formula & space group & system & theory & electronic DOS in a window of about ±0.2 eV centered on the Fermi energy [states/eV per atom] & ⟨vF⟩ [10⁵ m/s] \\
\hline
PtCuGa & F-43m & on the lattice of PtCuAl & PBE & 0.429 & 8.890 \\